HSE gives As4 Hf3 Pd4 in Pm a calculated bandgap energy of 0.00 eV. r²SCAN predicts that Ag1 Hf1 Mg1 Zr1 in P4mm has a calculated bandgap energy of 0.00 eV. r2SCAN+U predicts that NaCeIn2Cl6 in C2/m has a calculated bandgap energy of 2.13 eV. GW (G₀W₀@HSE06) gives O8 Sr1 V4 in C2/m a calculated bandgap energy of 2.28 eV. r²SCAN gives vanadium antimonate (VSbO$_{4}$) in P2$_{1}$/c a calculated bandgap energy of 0.65 eV. HSE gives Cs1 Cu1 Pa1 S4 in P2$_{1}$/m a calculated bandgap energy of 0.00 eV. r²SCAN predicts that La2 Mn1 Si2 in C2/m has a calculated bandgap energy of 0.00 eV. HSE predicts that Ho2 K3 Sm1 Te6 in C2/m (remark: 4f levels left out) has a calculated bandgap energy of 1.90 eV.